Computed values

We ran RPBE on CN adsorbed on bare Cu(111) (coverage 1.14 per nm², intact) and found that its shortest bond from adsorbate C to surface Cu is 2.08 Å.